First-principles data

When F(ads) on the Mo (100) facet (most favorable site, 1.3 F atoms nm⁻²) is calculated with rev-vdW-DF2, the height of the fluorine atom over the uppermost atoms of the pristine surface is 1.73 angstrom, the shortest F–Mo distance is 2.15 angstrom and the q_Bader(F) is -0.71 e.
When the TS geometry for migration of atomic fluorine into Rh(110) (F areal density 1.6 nm⁻², path endpoints: lowest-energy sites on the surface and up to 2.15 Å below it) is calculated with rev-vdW-DF2 (remark: the saddle leads to a state with a displaced host atom), the height of the fluorine atom over the uppermost atoms of the pristine surface is -0.70 angstrom, the shortest F–Rh distance is 2.08 angstrom and the q_Bader(F) is -0.63 e.